DFT results

crystal	space group	theory	shear modulus [GPa]	Young's modulus [GPa]
Sc$_2$LiRbO$_4$	P6$_3$/mmc	r2SCAN+rVV10	67	169
Al$_6$ZnOs$_4$Si	P4mm	r²SCAN	153	369
Na2BeSiSe4	Pc	r²SCAN	17	44
BaMg2Si2O7	C2/c	r²SCAN	43	106